{"compound": "diamond cubic Si", "system": "vacancy complexed with Sn on a lattice site, charge-state-specific ground-state geometry", "method": "HSE06", "remark": "the spin is unsure", "(1+/0) defect level above the top of the valence band [eV]": 0.20, "pressure coefficient of ε(+1/0) − E_V [meV/GPa]": -5, "∂(E_CBM − ε(+1/0))/∂P [meV/GPa]": -13}
{"compound": "C-decorated interface (3.3 C/nm²) between the Al and Al2 terminations of θ-CuAl2(110)", "system": "bottom layer named first, in-plane close-packed directions parallel", "method": "r2SCAN", "remark": "this method missed its lab check; an idealized interface", "W_sep at the weakest cut [J/m^2]": 2.21}
{"compound": "the bcc Mo(110) / R-3m CaSi2(11-20) junction", "system": "listed from the bottom up, matched at 10:1 surface cells, strained by up to 1.4%, each crystal's close-packed rows turned from the last one's by 1°", "method": "r²SCAN + Landauer transport", "remark": "this method missed its lab check on sharp joins of pure metals; an idealized interface; sensitive to the cell, as the crystal has few channels", "area-specific resistance [fΩ m²]": 9.32, "mean reflection coefficient for electrons arriving from the bottom Mo layer [%]": 93.4, "average electron reflection probability on incidence from the upper CaSi2 [%]": 52.3, "Landauer conductance per unit area [×10¹⁵ S/m²]": 0.07822}
{"compound": "gas-phase ligand-exchange reaction Co(CH2CHCH2)(CO)3 + Al(CH3)2Cl → CoCl(CO)3 + Al(CH2CHCH2)(CH3)2", "method": "collision-limit rate theory on PBE0-D3(BJ)//ωB97X-D3(BJ)", "remark": "not checked against measurements; no saddle was found, and the real rate may be far lower; needs a change of spin, so may be far slower", "log10 of the upper limit to the high-pressure rate constant (cm³ molecule⁻¹ s⁻¹) for the triplet pathway at 100 °C": -19.8, "log10 of the upper limit to the high-pressure rate constant (cm³ molecule⁻¹ s⁻¹) for the triplet pathway at 200 °C": -17.1, "log10 of the upper limit to the high-pressure rate constant (cm³ molecule⁻¹ s⁻¹) for the triplet pathway at 300 °C": -15.4, "log10 of the upper limit to the high-pressure rate constant (cm³ molecule⁻¹ s⁻¹) for the triplet pathway at 400 °C": -14.1}